Calculated properties

Calculations on fluorite-type CoSi2 (+1.5% biaxial strain in the (001) plane) with PBEsol yield a lowest optical phonon at the zone centre (negative if imaginary) of 321.7 cm⁻¹.

Calculations on PtS2 [P-3m1, No. 164] with rev-vdW-DF2 yield a lowest optical phonon at the zone centre (negative if imaginary) of 295.1 cm⁻¹.